Calculated properties

RPBE on rescaled r²SCAN geometries predicts that cleavage along a (100) plane doped with Ni at Ti sites in titanium nitride (TiN) (Fm-3m, #225) (2.79 Ni/nm² (1 per 4 in-plane primitive cells), charge-neutral cell, cleaved between planes 2.12 Å apart, Ti and N in the outermost layer of both faces) (remark: not checked against measurements) has a relaxed ΔW_sep per Ni atom (bulk-to-surface E_seg, negative if embrittling) of -0.30 eV, a relaxed (W_sep − W_sep,pure)/W_sep,pure of -6.4 % and an ideal work of separation to form two relaxed surfaces of 1.913 J m⁻².